Calculations on monoclinic Au₈Cu₃ (space group C2/m, No. 12) with rev-vdW-DF2 yield an average DOS within approximately ±0.4 eV of the Fermi level of 0.305 states/eV per atom.
Calculations on a neutral iron monovacancy (VFe) in orthorhombic Fe₂Zn₂OTe₃ (space group P222₁, No. 17) (32-atom host supercell) with BEEF-vdW yield an average DOS within approximately ±0.4 eV of the Fermi level of 0.623 states/eV per atom, a degree of spin polarisation around EF of -8.76 %, a net μ_spin per cell of 2.616 Bohr magnetons and a maximum local spin moment of 2.698 Bohr magnetons.
Calculations on a neutral vanadium monovacancy (v_V) (next to 6 N) in trigonal Nb₂VCN₂ (space group P3m1, No. 156) (48-atom host supercell) with r²SCAN+rVV10 yield an average DOS within approximately ±0.4 eV of the Fermi level of 0.420 states/eV per atom, a degree of spin polarisation around EF of 9.71 %, a net μ_spin per cell of 3.053 Bohr magnetons and a maximum local spin moment of 0.732 Bohr magnetons.
Calculations on monoclinic CdAs₄ (space group P2₁/c, No. 14) with r²SCAN+SOC yield an average DOS within approximately ±0.4 eV of the Fermi level of 0.065 states/eV per atom.